Computed values

[r2SCAN+rVV10] amorphous porous organosilicate (SiCOH) with a 2:3 molar ratio of methyl groups to silicon (Si27C18O45H54 structural model), reaction Si-CH3 + H2O → Si-OH + CH4 of one molecule with one Si-CH3 bond, cleavage product of one typical scissile bond (1.84 Å), from attack at Si bearing 3 O and 1 C, leaving-group C attached to 3 H and 1 Si at 111°, 111° and 111° to the original bond (remark: the glass is a bond-switching model): Si···O separation of the attacked centre and the guest molecule's O = 1.62 angstrom